DFT results

formula; space group; case; functional; remark; electron affinity [eV]; measured
Mg2SeI2; -; point defect S_{Se} in a sheet, substitution level 1/7; vdW-DF2; -; 3.84; -
In3PAs2(100); Imm2, No. 44; 4.3 Å thin film; PBEsol; -; 3.62; -
GeBiTe3; P-31m, No. 162; 2D form, 2 layers thick; r2SCAN+D3(BJ)-ATM; -; 4.24; -
HfGeO4(101); I41/a, No. 88; 4.4 Å thin film; r2SCAN; -; 3.17; -
Sr2NF; -; thin (001)-oriented layer, ~13 Å thick; HSE06; -; 1.22; -
Al5P2As2Sb(010); Cm, No. 8; 4.0 Å thin film; HSE12s; -; 3.58; -
Tl4InBr5(100); I4/m, No. 87; 15.5 Å thin film; vdW-DF3-opt1; -; 3.41; -
ferroelectric orthorhombic ZrO2(110); -; 7.3 Å thin film; r2SCAN; -; 1.92; ZrO2 (phase not stated): electron affinity = 2.5 eV
NaLiCuF6; P312; (11-20) surface, 5.0 Å film; r2SCAN+D3(BJ)-ATM; -; 7.04; -
Mg4MnSTe4(100); I-4, No. 82; 9.8 Å thin film; r2SCAN; -; 3.84; -
InSb5Se4Te5; Cm, No. 8; 2D form, 2 layers thick; r2SCAN+rVV10; doubtful; 4.39; -
CsBF4; Pnma; (010) surface, 8.7 Å film; r2SCAN+D3(BJ)-ATM+SOC; -; 0.82; -
RbTl2F7(100); Cmmm, No. 65; 6.9 Å thin film; PBEsol; -; 6.19; -
TlCl(001); Fm-3m, No. 225; 12.7 Å thin film; HSE06; -; 2.17; -
TiSn3S8; P2/m, No. 10; 2D form, 1 ML; N12-SX; -; 5.60; -
CaCu2O3(100); Pmmn, No. 59; 8.1 Å thin film; SG4; -; 3.67; -
PdAg2F5; C2/c; (110) surface, 9.6 Å film; r2SCAN; -; 5.50; -
triclinic CuWO4; P-1; (110) surface, 10.3 Å film; r2SCAN; not the ground state; 6.04; -
Fr2Se(110); Fm-3m, No. 225; 8.9 Å thin film; HSEsol; -; 1.74; -
TmSeO3Cl(010); Pnma, No. 62; 6.9 Å thin film; r2SCAN; -; 6.18; -
BaIrSbO6(11-20); P312, No. 149; 10.6 Å thin film; HISS; -; 4.56; -
SrScCuSeTe2(110); Cmcm, No. 63; 11.9 Å thin film; PBEsol; -; 3.96; -
Cu2O3(010); Fdd2, No. 43; 8.9 Å thin film; HLE16; -; 8.41; -
Cs2SbOF5(100); I4mm, No. 107; 12.6 Å thin film; PBEsol+D3(BJ); -; 2.44; -
Li2TeI6; R-3, No. 148; 2D form, 1 ML; rVV10; -; 4.53; -
LaSe2(100); Immm, No. 71; 8.6 Å thin film; HSE06; -; 3.65; -
ZnPSeS2; -; 2D form; r2SCAN; -; 3.75; -
ScOI; -; point defect Br_{I} (2-fold site) in a sheet, dopant: Br, 25%; PBEsol; doubtful; 3.85; -
Ga2AlP3(010); Cc, No. 9; 17.3 Å thin film; PBEsol; -; 4.42; -
KYO2; P63/mmc; (11-20) surface, 3.4 Å film; PBEsol; -; 1.33; -
ordered Ba0.5Ca0.5O(010); Pnma, No. 62; 5.5 Å thin film; HSEsol; -; 0.91; -
CaHfO3(0001); R-3, No. 148; 10.1 Å thin film; PBEsol; -; 0.77; -